Compound; Symmetry; Case; Theory; Heat of solution of P on C's site [eV]; Heat of solution of P on C's site at saturation [eV]; Change of volume by one atom of P on C's site [Å³]
V₈C₇; P4₃32; dilute P impurity; r2SCAN; 1.80; 2.50; 10.1